DFT results

Crystal, Space group, Case, Theory, Remark, Result
Li2Cu2TiS4, I-42m, "(001) surface, 5.6 Å film", r2SCAN+rVV10, -, calculated minimum direct band gap 2.146 eV
Zr5Te4, I4/m, "Ru substituting for Zr (12-fold site), 1 in 15", vdW-DF3-opt2, -, mean density of states in a window of roughly ±0.4 eV centred on E_F 0.673 states/eV per atom
CSi2Sn, "Fmm2, no. 42", "(100) surface, film 12.8 angstroms in thickness", r2SCAN, -, average distance from each atom to its closest neighbor 1.955 Å; film thickness (nucleus to nucleus) 11.68 Å; shortest interatomic distance 1.787 Å
TiNb2Cu, P4mm, "(110) surface, 9.2 Å film", BEEF-vdW, doubtful: it includes the strain energy of another functional's geometry, surface energy σ 2.04 J/m²